## thermal ALD of Rh on Rh(111) from Rh(acac)(CO)2, then H2O, doses: 10 Pa for 2 s then 100 Pa for 10 s, with 5 s purges, acac: acetylacetonate
a mean-field microkinetic model on optB88-vdW//rev-vdW-DF2 (worse than guessing on published processes) results
remark: this model missed its lab check; the model has no sink for the precursor's carbon, so any that stays limits growth; unlimited, CVD-like growth from an endless supply of gas, with solid C favoured
net Rh loading per cycle at T = 200 °C: 0.32 atoms/nm²